Computed values

ordered Mg0.5Zn0.5Sc [P4/mmm], neutral O interstitial, supercell size: 32 atoms, reference: pure elements by PBEsol -> formation energy -5.18 eV
SnC [R-3m], (11-20) face, 5.3 Å thick layer by r²SCAN -> work function 3.95 eV